DFT results

Au3Cu in P63/mmc, (10-11) facet, film 10.1 angstroms in thickness / GGA-PBEsol / calculated bandgap energy 0.0 eV [measured: bulk Au3Cu (ordered L1_2, Pm-3m): band gap 0 eV (metallic, no gap)]